Calculated properties

Within DFT-r2SCAN, crystalline Rh on amorphous ZrO2 (remark: a learned potential made the glass) is found to have a work function Φ of the detached electrode of 5.110 eV and an unrelaxed work of separation of 1.415 J/m^2.
the a-Al₂O₃/GaPt interface was studied in DFT-r2SCAN (remark: a learned potential made the glass), where its work function Φ of the detached electrode equals 4.491 eV and its unrelaxed work of separation equals 1.107 J/m^2.
the a-ZrO₂/crystalline HfTaN₂ interface was studied in DFT-r2SCAN (remark: a learned potential made the glass), where its work function Φ of the detached electrode equals 4.386 eV and its unrelaxed work of separation equals 1.420 J/m^2.
the a-ZrO₂/crystalline TaYN₂ interface was studied in DFT-r2SCAN (remark: a learned potential made the glass), where its work function Φ of the detached electrode equals 3.063 eV and its unrelaxed work of separation equals 2.810 J/m^2.
Within DFT-r2SCAN, the a-HfO₂/crystalline AgTi interface, with 2 interfacial O atoms per nm² (remark: a learned potential made the glass) is found to have a work function Φ of the detached electrode of 4.109 eV and an unrelaxed work of separation of 3.540 J/m^2.
the a-ZrO₂/largely disordered AlPd interface, with 2 interfacial O atoms per nm² was studied in DFT-r2SCAN (remark: a learned potential made the glass), where its work function Φ of the detached electrode equals 4.814 eV and its unrelaxed work of separation equals 3.406 J/m^2.
Within DFT-r2SCAN, the a-Al₂O₃/Tl₃Ba interface (remark: a learned potential made the glass) is found to have a work function Φ of the detached electrode of 2.257 eV and an unrelaxed work of separation of 1.377 J/m^2.
Within DFT-r2SCAN, the a-Al₂O₃/largely disordered CdMo interface, with 2 interfacial O atoms per nm² (remark: a learned potential made the glass) is found to have a work function Φ of the detached electrode of 4.531 eV and an unrelaxed work of separation of 1.795 J/m^2.
Within DFT-r2SCAN, the a-ZrO₂/crystalline NbPd interface, with 4.5 interfacial O atoms per nm² (remark: a learned potential made the glass) is found to have a work function Φ of the detached electrode of 4.960 eV and an unrelaxed work of separation of 3.358 J/m^2.
Within DFT-r2SCAN, the a-HfSiO₄/AlNi interface (remark: a learned potential made the glass) is found to have a work function Φ of the detached electrode of 4.289 eV and an unrelaxed work of separation of 1.181 J/m^2.
crystalline Al3Ti on amorphous ZrO2 with 4.5 O/nm² between them was studied in DFT-r2SCAN (remark: a learned potential made the glass), where its work function Φ of the detached electrode equals 4.159 eV and its unrelaxed work of separation equals 2.573 J/m^2.
the a-Al₂O₃/Ta₃Tc interface was studied in DFT-r2SCAN (remark: a learned potential made the glass), where its work function Φ of the detached electrode equals 4.016 eV and its unrelaxed work of separation equals 3.032 J/m^2.
the a-HfSiO₄/largely disordered Re₃Ca interface was studied in DFT-r2SCAN (remark: a learned potential made the glass), where its work function Φ of the detached electrode equals 2.677 eV and its unrelaxed work of separation equals 3.394 J/m^2.
Within DFT-r2SCAN, crystalline W3Al on amorphous Al2O3 with 7 O/nm² between them (remark: a learned potential made the glass) is found to have a work function Φ of the detached electrode of 4.822 eV and an unrelaxed work of separation of 1.808 J/m^2.
Within DFT-r2SCAN, the a-HfO₂/largely disordered MgZr interface, with 4.5 interfacial O atoms per nm² (remark: a learned potential made the glass) is found to have a work function Φ of the detached electrode of 3.572 eV.
Within DFT-r2SCAN, largely disordered Au3Ca on amorphous Al2O3 with 2 O/nm² between them (remark: a learned potential made the glass) is found to have a work function Φ of the detached electrode of 3.237 eV and an unrelaxed work of separation of 2.170 J/m^2.
the a-ZrO₂/crystalline VWN₂ interface, with 2 interfacial O atoms per nm² was studied in DFT-r2SCAN (remark: a learned potential made the glass), where its work function Φ of the detached electrode equals 4.878 eV and its unrelaxed work of separation equals 3.490 J/m^2.
Within DFT-r2SCAN, largely disordered AlNi on amorphous Al2O3 with 4.5 O/nm² between them (remark: a learned potential made the glass) is found to have a work function Φ of the detached electrode of 4.716 eV.
the a-Al₂O₃/crystalline Hf₃VN₄ interface, with 2 interfacial O atoms per nm² was studied in DFT-r2SCAN (remark: a learned potential made the glass), where its work function Φ of the detached electrode equals 4.748 eV and its unrelaxed work of separation equals 3.632 J/m^2.
the a-ZrO₂/Cu₃Al interface was studied in DFT-r2SCAN (remark: a learned potential made the glass), where its work function Φ of the detached electrode equals 4.270 eV and its unrelaxed work of separation equals 1.506 J/m^2.
Within DFT-r2SCAN, the a-Al₂O₃/W₃Pt interface (remark: a learned potential made the glass) is found to have a work function Φ of the detached electrode of 4.543 eV and an unrelaxed work of separation of 2.277 J/m^2.
Within DFT-r2SCAN, the a-HfO₂/crystalline AlW interface, with 4.5 interfacial O atoms per nm² (remark: a learned potential made the glass) is found to have a work function Φ of the detached electrode of 4.993 eV and an unrelaxed work of separation of 3.173 J/m^2.
the a-ZrO₂/crystalline IrRe interface, with 7 interfacial O atoms per nm² was studied in DFT-r2SCAN (remark: a learned potential made the glass), where its work function Φ of the detached electrode equals 6.299 eV and its unrelaxed work of separation equals 1.917 J/m^2.
Within DFT-r2SCAN, the a-HfSiO₄/crystalline Ti₃WC₄ interface, with 4.5 interfacial O atoms per nm² (remark: a learned potential made the glass) is found to have a work function Φ of the detached electrode of 4.760 eV.